{"formula": "melt-quenched amorphous InGaZnO4 (quench rate 270 K/ps)", "case": "In atom (bonded to 6 O; to 5 O without the defect; 3.02 Å from the defect) at interstitial H (charge -1; as a hydroxyl; nearest metals Zn at 2.5 Å, In at 2.7 Å, Ga at 2.9 Å, In at 3.0 Å and In at 3.0 Å)", "xc": "HSE06 on r²SCAN geometries", "remark": "such values missed their lab check, which had only other elements; a learned potential made the glass; it may ionize in a larger cell; metals trap two of the electrons, and in HSE06 such forms are almost never as stable as charge +1; the sign means little, as η is near 1", "indium-115 quadrupolar coupling C_Q [MHz]": 253}
{"formula": "In-Ga-Zn oxide (amorphous, 4:2:3 metal atomic ratio)", "case": "In atom (neighbours O at 2.12, 2.22, 2.23, 2.24 and 2.60 Å; H at 1.87 Å; nearest metal Zn at 3.36 Å; 1.87 Å from the defect) at interstitial H (charge -1; as H on metal; nearest metals In at 1.9 Å, In at 1.9 Å, Zn at 3.5 Å, Zn at 3.5 Å and In at 3.6 Å)", "xc": "LAK on r²SCAN geometries", "remark": "such values missed their lab check, which had only other elements; a learned potential made the glass; usually not the lowest form at this charge; includes a lasting rearrangement of the glass", "indium-115 quadrupolar coupling C_Q [MHz]": -172, "EFG asymmetry parameter η": 0.56}